Simulation summary

Ir(111), with a quarter layer of O in fcc hollows (2×2), surface Ir atom (bonded to 9 Ir, and to O of the adsorbate; 1.2 Å below the adsorbate-free surface's top heavy atom) beside intact adsorbed iPrOH, coverage 0.98 per nm²
functional: r2SCAN on r2SCAN+rVV10 geometries
Bader charge of Ir (ground state): 0.14 e
Bader charge of Ir (with the core hole, counting its charge): -0.03 e